Simulation summary

Calculations on the (Mg_Zr + Si_Zr) complex in m-zirconium(IV) oxide (charge -1, spin 1/2, about C1 symmetry, nucleus: Zr with 7 O at 2.09 to 2.19 Å, 2.09 Å from the atom with the most spin) with hybrid DFT (HSE06) (remark: this charge is never the stable one; the isotropic part is numerically unsure by about 3 MHz; the isotropic part lacks core polarization) yield an A(⁹¹Zr) principal value (smallest in magnitude) of 12.6 MHz, a ⁹¹Zr principal hyperfine coupling constant of intermediate magnitude of 12.9 MHz and a largest-magnitude principal value of the ⁹¹Zr hyperfine tensor of 14.2 MHz. Calculations on W on Hf's site in HfZrO4 (Pc) (polar orthorhombic phase, Hf and Zr in alternate (001) planes, charge +1, spin 1/2, about C1 symmetry, nucleus: Zr with 7 O at 2.02 to 2.27 Å, 3.42 Å from the atom with the most spin) with hybrid DFT (HSE06) (remark: hardly checked against measurements for such a metal; the isotropic part is numerically unsure by about 3 MHz; the isotropic part lacks core polarization) yield an A(⁹¹Zr) principal value (smallest in magnitude) of -5.88 MHz, a ⁹¹Zr principal hyperfine coupling constant of intermediate magnitude of -6.53 MHz and a largest-magnitude principal value of the ⁹¹Zr hyperfine tensor of -8.48 MHz.